DFT results

## α-cristobalite SiO2(101) surface with 4.9 single silanol groups per nm², loss peak (mostly the O-H stretch of OH bonded to Si) in the infrared difference spectrum (after less before, reacting groups only, field normal to the surface, 20 cm-1 line width) of the step O-SiMe3* + SiH2(NEt2)2 → O-SiH2(NEt2)* + SiMe3(NEt2) (earlier: SiMe3(NMe2) binds at O-H and loses NMe2 as HNMe2), cell area 1.6 nm²
r²SCAN+rVV10 results
remark: not checked against measurements; the product may have lower forms
loss of infrared intensity per cell, expressed as that of a single line of equal height: 29 km/mol